Within HSE06 hybrid DFT, lanthanum sulfide (La₃S₄) (Cmmm) (remark: doubtful: it includes the strain energy of another functional's geometry) is found to have a heat of formation of -2.32 eV/atom. Experiment gives La3S4 (I-43d) a formation enthalpy of -401 kcal/mol (298 K).

Within DFT-LDA, Ti₂FePtCo₂Al₂ (P4̄m2) (remark: doubtful: it includes the strain energy of another functional's geometry) is found to have a heat of formation of -0.74 eV/atom.